## Ga2Zr (Cmmm)
r²SCAN results
calculated band gap Eg: 0.00 eV

## HoLiTe2 (Fd-3m)
r2SCAN+rVV10 results
remark: 4f levels left out
calculated band gap Eg: 1.20 eV